formula; symmetry; system; theory; net magnetization [μB/atom]; lab value
bcc cobalt; -; -; revPBE; 1.78; saturation moment per atom 1.41 μB (bcc)
Fe₅Y; P6/mmm; -; WC; 1.46; -
LaBiFe2O6; R3; -; mBJ; 0.00; -
rock salt terbium arsenide; -; ε_biax = -2.25% in the (001) plane; SCAN; 3.00; -
ZrRuSr₂O₆; P4/mmm; under an applied pressure of 8 GPa; DFT-PBE; 0.19; -
CdZnMn4O8; F222; -1.5% biaxial strain in the (001) plane; LDA+U; 0.00; -
CrNiF₅; C2/c; -; PBE+U; 0.71; -
o-lithium manganese(III) oxide; -; +1.5% (010) biaxial strain, out-of-plane dimension fixed; DFT-r2SCAN; 0.00; -
HgNi₄Mn₂Si; R3̄m; -; DFT-PBEsol; 0.98; -
B20 manganese monosilicide; -; ε_biax = +3% in the (111) plane; DFT (LDA); 0.69; "unstrained MnSi (B20, P213): saturation moment per atom 0.2 μB (spontaneous moment per Mn; helimagnetic in zero field)"
anatase vanadium dioxide; -; using the TiO₂ cell parameters; DFT-PBEsol; 0.33; -
europium sulfide (EuS); Fm3̄m; -; PBEsol+U; 3.50; saturation moment per atom 3.48 μB (NaCl type)